Simulation summary

crystal & system & functional & closest-contact distance between adsorbate O and surface B atoms not bonded to each other [Å] & maximum change in O–O bond length upon adsorption [Å] \\
\hline
freestanding monolayer h-BN with adsorbed O3 & coverage 0.74 per nm², intact & r2SCAN+rVV10 & 2.85 & 0.006 \\